Computed values

With r2SCAN, we obtain for tetragonal Ru₁₀FeNb₅B₄ [P4/m, No. 83] a number of electrons in occupied 2p states per B atom of 2.4 and a centroid of the occupied B 2p PDOS (E_F = 0) of -4.57 eV.

Calculations on tetragonal GaIn₄Mg₃ [I4/mmm, No. 139] with r2SCAN yield a number of electrons in occupied 4p states per Ga atom of 2.1 and a centroid of the occupied Ga 4p PDOS (E_F = 0) of -3.51 eV.